r2SCAN gives SrCoAgP [P4/nmm] a Drude plasma energy ħΩ_p of 3.73 eV, a root-mean-square Fermi velocity of 5.06 ×10⁵ m/s, a ρλ of 20.2 ×10⁻¹⁶ Ω m², a lowest plasma frequency ω_p of 1.04 eV, a largest principal plasma frequency of 4.51 eV and a figure of merit ρλ along the optimal transport axis of 14.1 ×10⁻¹⁶ Ω m². r2SCAN gives YMg11Pd [C2/m] a Drude plasma energy ħΩ_p of 4.53 eV, a root-mean-square Fermi velocity of 5.90 ×10⁵ m/s, a ρλ of 15.5 ×10⁻¹⁶ Ω m², a lowest plasma frequency ω_p of 4.41 eV, a largest principal plasma frequency of 4.77 eV and a figure of merit ρλ along the optimal transport axis of 15.0 ×10⁻¹⁶ Ω m². r2SCAN predicts that Y2Pt4GaSn3 [P-4m2] has a Drude plasma energy ħΩ_p of 4.68 eV, a root-mean-square Fermi velocity of 6.01 ×10⁵ m/s, a ρλ of 14.1 ×10⁻¹⁶ Ω m², a lowest plasma frequency ω_p of 3.41 eV, a largest principal plasma frequency of 5.20 eV and a figure of merit ρλ along the optimal transport axis of 11.5 ×10⁻¹⁶ Ω m². r2SCAN predicts that BaCuAl2 [Cmcm] has a Drude plasma energy ħΩ_p of 4.09 eV, a root-mean-square Fermi velocity of 5.71 ×10⁵ m/s, a ρλ of 17.8 ×10⁻¹⁶ Ω m², a lowest plasma frequency ω_p of 3.29 eV, a largest principal plasma frequency of 4.53 eV and a figure of merit ρλ along the optimal transport axis of 14.9 ×10⁻¹⁶ Ω m². r2SCAN gives LaY6Ni3 [Cmc2_1] a Drude plasma energy ħΩ_p of 1.03 eV, a root-mean-square Fermi velocity of 1.12 ×10⁵ m/s, a ρλ of 57.5 ×10⁻¹⁶ Ω m², a lowest plasma frequency ω_p of 0.93 eV, a largest principal plasma frequency of 1.12 eV and a figure of merit ρλ along the optimal transport axis of 53.4 ×10⁻¹⁶ Ω m². r2SCAN+rVV10 predicts that Zr2TiTe4 [C2/m] has a Drude plasma energy ħΩ_p of 1.89 eV, a root-mean-square Fermi velocity of 2.62 ×10⁵ m/s, a ρλ of 40.3 ×10⁻¹⁶ Ω m², a lowest plasma frequency ω_p of 1.39 eV, a largest principal plasma frequency of 2.26 eV and a figure of merit ρλ along the optimal transport axis of 31.1 ×10⁻¹⁶ Ω m². r2SCAN gives NiGa2 [I4/mmm] a Drude plasma energy ħΩ_p of 6.65 eV, a root-mean-square Fermi velocity of 8.40 ×10⁵ m/s, a ρλ of 9.58 ×10⁻¹⁶ Ω m², a lowest plasma frequency ω_p of 5.68 eV, a largest principal plasma frequency of 7.08 eV and a figure of merit ρλ along the optimal transport axis of 8.44 ×10⁻¹⁶ Ω m². r2SCAN predicts that CeNi2Sn2 [P4/nmm] has a Drude plasma energy ħΩ_p of 3.29 eV, a root-mean-square Fermi velocity of 3.61 ×10⁵ m/s, a ρλ of 17.7 ×10⁻¹⁶ Ω m², a lowest plasma frequency ω_p of 3.08 eV, a largest principal plasma frequency of 3.38 eV and a figure of merit ρλ along the optimal transport axis of 16.7 ×10⁻¹⁶ Ω m². r2SCAN gives SrPtIn [P2_1/m] a Drude plasma energy ħΩ_p of 2.96 eV, a root-mean-square Fermi velocity of 3.86 ×10⁵ m/s, a ρλ of 23.6 ×10⁻¹⁶ Ω m², a lowest plasma frequency ω_p of 2.42 eV, a largest principal plasma frequency of 3.76 eV and a figure of merit ρλ along the optimal transport axis of 14.6 ×10⁻¹⁶ Ω m². r2SCAN predicts that CeCo2As2 [I4/mmm] has a Drude plasma energy ħΩ_p of 2.94 eV, a root-mean-square Fermi velocity of 2.97 ×10⁵ m/s, a ρλ of 21.6 ×10⁻¹⁶ Ω m², a lowest plasma frequency ω_p of 2.92 eV, a largest principal plasma frequency of 2.98 eV and a figure of merit ρλ along the optimal transport axis of 21.4 ×10⁻¹⁶ Ω m². r2SCAN predicts that Sc4ZnC2Sb [P-6m2] has a Drude plasma energy ħΩ_p of 3.70 eV, a root-mean-square Fermi velocity of 4.91 ×10⁵ m/s, a ρλ of 22.5 ×10⁻¹⁶ Ω m², a lowest plasma frequency ω_p of 0.77 eV, a largest principal plasma frequency of 4.50 eV and a figure of merit ρλ along the optimal transport axis of 15.8 ×10⁻¹⁶ Ω m². r2SCAN gives Ca2MnRh4As3 [P-4m2] a Drude plasma energy ħΩ_p of 2.31 eV, a root-mean-square Fermi velocity of 2.88 ×10⁵ m/s, a ρλ of 29.5 ×10⁻¹⁶ Ω m², a lowest plasma frequency ω_p of 1.41 eV, a largest principal plasma frequency of 2.65 eV and a figure of merit ρλ along the optimal transport axis of 22.6 ×10⁻¹⁶ Ω m². r2SCAN+rVV10 gives NbSbTe4 [Cmc2_1] a Drude plasma energy ħΩ_p of 1.28 eV, a root-mean-square Fermi velocity of 3.07 ×10⁵ m/s, a ρλ of 105 ×10⁻¹⁶ Ω m², a lowest plasma frequency ω_p of 0.78 eV, a largest principal plasma frequency of 1.48 eV and a figure of merit ρλ along the optimal transport axis of 85.4 ×10⁻¹⁶ Ω m². r2SCAN predicts that Y5Ga2Sb [I4/mcm] has a Drude plasma energy ħΩ_p of 2.16 eV, a root-mean-square Fermi velocity of 2.54 ×10⁵ m/s, a ρλ of 28.8 ×10⁻¹⁶ Ω m², a lowest plasma frequency ω_p of 1.96 eV, a largest principal plasma frequency of 2.51 eV and a figure of merit ρλ along the optimal transport axis of 21.2 ×10⁻¹⁶ Ω m². r2SCAN predicts that La3Rh2Cu4 [C2/m] has a Drude plasma energy ħΩ_p of 3.06 eV, a root-mean-square Fermi velocity of 4.06 ×10⁵ m/s, a ρλ of 22.3 ×10⁻¹⁶ Ω m², a lowest plasma frequency ω_p of 2.50 eV, a largest principal plasma frequency of 3.45 eV and a figure of merit ρλ along the optimal transport axis of 17.4 ×10⁻¹⁶ Ω m². r2SCAN gives LaAuZnAl2 [I-4m2] a Drude plasma energy ħΩ_p of 5.39 eV, a root-mean-square Fermi velocity of 8.01 ×10⁵ m/s, a ρλ of 14.0 ×10⁻¹⁶ Ω m², a lowest plasma frequency ω_p of 5.24 eV, a largest principal plasma frequency of 5.68 eV and a figure of merit ρλ along the optimal transport axis of 12.2 ×10⁻¹⁶ Ω m². r2SCAN gives MoMnAs2 [Pmn2_1] a Drude plasma energy ħΩ_p of 1.49 eV, a root-mean-square Fermi velocity of 2.40 ×10⁵ m/s, a ρλ of 56.5 ×10⁻¹⁶ Ω m², a lowest plasma frequency ω_p of 1.45 eV, a largest principal plasma frequency of 1.51 eV and a figure of merit ρλ along the optimal transport axis of 54.6 ×10⁻¹⁶ Ω m². r2SCAN gives Sc3Sb2 [Pnma] a Drude plasma energy ħΩ_p of 1.90 eV, a root-mean-square Fermi velocity of 2.24 ×10⁵ m/s, a ρλ of 32.7 ×10⁻¹⁶ Ω m², a lowest plasma frequency ω_p of 1.52 eV, a largest principal plasma frequency of 2.34 eV and a figure of merit ρλ along the optimal transport axis of 21.2 ×10⁻¹⁶ Ω m². r2SCAN predicts that Zr2Cu2In [P4_2/mnm] has a Drude plasma energy ħΩ_p of 1.81 eV, a root-mean-square Fermi velocity of 2.41 ×10⁵ m/s, a ρλ of 40.7 ×10⁻¹⁶ Ω m², a lowest plasma frequency ω_p of 1.77 eV, a largest principal plasma frequency of 1.83 eV and a figure of merit ρλ along the optimal transport axis of 38.5 ×10⁻¹⁶ Ω m². r2SCAN predicts that HfNbCr [Imma] has a Drude plasma energy ħΩ_p of 2.72 eV, a root-mean-square Fermi velocity of 2.47 ×10⁵ m/s, a ρλ of 18.0 ×10⁻¹⁶ Ω m², a lowest plasma frequency ω_p of 2.16 eV, a largest principal plasma frequency of 3.38 eV and a figure of merit ρλ along the optimal transport axis of 12.5 ×10⁻¹⁶ Ω m². r2SCAN gives Sr2CoPdAs4 [Amm2] a Drude plasma energy ħΩ_p of 2.50 eV, a root-mean-square Fermi velocity of 3.90 ×10⁵ m/s, a ρλ of 33.5 ×10⁻¹⁶ Ω m², a lowest plasma frequency ω_p of 1.31 eV, a largest principal plasma frequency of 3.04 eV and a figure of merit ρλ along the optimal transport axis of 23.7 ×10⁻¹⁶ Ω m². r2SCAN gives V3Ni4Pt4 [Immm] a Drude plasma energy ħΩ_p of 4.22 eV, a root-mean-square Fermi velocity of 2.93 ×10⁵ m/s, a ρλ of 9.07 ×10⁻¹⁶ Ω m², a lowest plasma frequency ω_p of 1.85 eV, a largest principal plasma frequency of 5.86 eV and a figure of merit ρλ along the optimal transport axis of 4.74 ×10⁻¹⁶ Ω m². r2SCAN predicts that Li4MgGa [P6/mmm] has a Drude plasma energy ħΩ_p of 5.23 eV, a root-mean-square Fermi velocity of 7.21 ×10⁵ m/s, a ρλ of 13.7 ×10⁻¹⁶ Ω m², a lowest plasma frequency ω_p of 4.74 eV, a largest principal plasma frequency of 5.46 eV and a figure of merit ρλ along the optimal transport axis of 12.7 ×10⁻¹⁶ Ω m². r2SCAN+rVV10 gives AsP [P2_1/m] a Drude plasma energy ħΩ_p of 0.74 eV, a root-mean-square Fermi velocity of 2.88 ×10⁵ m/s, a ρλ of 277 ×10⁻¹⁶ Ω m², a lowest plasma frequency ω_p of 0.68 eV, a largest principal plasma frequency of 0.83 eV and a figure of merit ρλ along the optimal transport axis of 214 ×10⁻¹⁶ Ω m².